Calculated properties

Within LDA, lutetium-doped ZrO2 in the polar Pca2_1 phase, Lu on 6.25% of cation sites with compensating V_O on 1.56% of O sites ((001) layer under equibiaxial strain of -2%, one Zr30Lu2O63 special quasi-random cell, domain-wall-free switching through Pbcm with oxygen displaced across the cation layers) (remark: the same calculation in r2SCAN+rVV10 missed its lab check; real films switch at far lower fields) is found to have an intrinsic coercive field from max. dE/dP along the path, forward switching of 18.5 MV/cm and an intrinsic coercive field for backward switching, from the steepest slope of the energy path of 17.4 MV/cm.